DFT results

SrAs2O6 (P6_3/mcm) | r2SCAN+rVV10 | modulus of rigidity 64.1 GPa | Young's modulus 165 GPa
Mn3WO6 (Pc) | r2SCAN+U | modulus of rigidity 60 GPa | Young's modulus 158 GPa